DFT results

Compound & Symmetry & Case & Functional & E_vac − E_CBM [eV] \\
\hline
InAlBSb3 & No. 44 & (010) surface, slab thickness = 4.2 Å & r2SCAN meta-GGA & 3.89 \\
ilmenite-type zinc metagermanate & - & (10-11) surface, slab thickness = 12.4 Å & HSE06 hybrid DFT & 4.57 \\
Zn2GeTe4 & I-42m & (101) surface, 5.3 Å film & HSE06 hybrid DFT & 3.70 \\
ordered PbS0.6Se0.4 & No. 139 & (110) surface, slab thickness = 9.0 Å & rev-vdW-DF2 & 3.68 \\